DFT results

Task: estimate the SCAN result for a 2D form of GeBi2S4 (same cell size and shape as GeBi2Se4) (remark: doubtful).
Answer: work function 6.40 eV